Compound  Space group  Case  Functional  Result
ZrZnGa2  P4/mmm  -  PBEsol  near-Fermi-level density of states (DOS, window half-width ≈ 0.2 eV) 0.241 states/eV per atom; average Fermi velocity 9.109 10⁵ m/s; polycrystalline shear modulus in the Voigt-Reuss-Hill approximation 72.01 GPa; Young's modulus (Voigt–Reuss–Hill average) 178.4 GPa; C11 200.8 GPa; C12 66.58 GPa
Al₄Ga₂ZnY  P4/mmm  -  HISS  near-Fermi-level density of states (DOS, window half-width ≈ 0.2 eV) 0.370 states/eV per atom
Pd₃Pt₂  I4/mmm  (110)-plane biaxial strain: +1.5%, cell clamped out of plane  rev-vdW-DF2  near-Fermi-level density of states (DOS, window half-width ≈ 0.2 eV) 2.009 states/eV per atom
ScPdCoIn  F-43m  -  GAM  near-Fermi-level density of states (DOS, window half-width ≈ 0.2 eV) 0.503 states/eV per atom; average Fermi velocity 4.283 10⁵ m/s; near-E_F spin polarization 7.46 %; polycrystalline shear modulus in the Voigt-Reuss-Hill approximation 61.22 GPa; Young's modulus (Voigt–Reuss–Hill average) 152.9 GPa; C11 153.4 GPa
Ba2Au3Ga  Pmm2  -  r2SCAN  near-Fermi-level density of states (DOS, window half-width ≈ 0.2 eV) 0.535 states/eV per atom
Ag₃Ru₃W₂  Amm2  lattice fixed to that of W₂Ru₃Ir₃  HSE06  near-Fermi-level density of states (DOS, window half-width ≈ 0.2 eV) 0.402 states/eV per atom
Ag2HgGeSe4  I-42m  on the lattice of K2HgGeSe4  AM05  near-Fermi-level density of states (DOS, window half-width ≈ 0.2 eV) 0.260 states/eV per atom
HfV2N  P4/nmm  -  r2SCAN  near-Fermi-level density of states (DOS, window half-width ≈ 0.2 eV) 0.826 states/eV per atom
HgZrTe₂  R3̄m  lattice fixed to that of ZrHgSe₂  WC  near-Fermi-level density of states (DOS, window half-width ≈ 0.2 eV) 0.290 states/eV per atom; average Fermi velocity 5.778 10⁵ m/s
LaO2  I4/mmm  on the lattice of LaN2  OFR2  near-Fermi-level density of states (DOS, window half-width ≈ 0.2 eV) 0.264 states/eV per atom; average Fermi velocity 7.631 10⁵ m/s
MnCrCaP₂  I4̄m2  biaxially strained by +1.5% in the (100) plane  PBEsol  near-Fermi-level density of states (DOS, window half-width ≈ 0.2 eV) 0.584 states/eV per atom; near-E_F spin polarization -6.37 %; maximum local spin moment 1.667 Bohr magnetons; strain energy 3.421 meV atom⁻¹; average in-plane stress (σ_xx + σ_yy)/2 (tensile > 0) 2.354 GPa
TaHfCN  Pmma  -  HISS  near-Fermi-level density of states (DOS, window half-width ≈ 0.2 eV) 0.163 states/eV per atom